Computed values

| formula | space group | case | method | remark | result |
|---|---|---|---|---|---|
| Si | Fd-3m | interstitial Ta at the Lomer edge dislocation, Burgers vector 1/2⟨110⟩, line along ⟨110⟩, glide plane (001), core structure: 5/7 ring, one defect per 15.4 Å of line | r2SCAN | the crystal between the cell's cores is strongly sheared | nearest-neighbour distance of Ta in the bulk, charge state 0 2.45 Å; Löwdin atomic charge on Ta in the bulk (q = 0) 0.03 e; Hirshfeld μ(Ta), bulk site, charge state 0 0.33 μB; relaxation volume in the bulk, charge state 0 6.5 Å³ |
| Al (aluminium) | Fm3̄m | Ta solute substituting for Al at the 60° dislocation with Burgers vector 1/2⟨110⟩, b = 1/2⟨110⟩, ξ ∥ ⟨110⟩, (111) glide plane, defect repeated periodically every 8.5 Å along the line | PBEsol | - | nearest-neighbor distance of Ta at the dislocation core 2.71 Å; Löwdin atomic charge of Ta at the dislocation core 0.02 e; distance from the dislocation core center to the most stable site 1.0 Å; excess Voronoi volume of its most stable site in the clean dislocation core -1.8 % |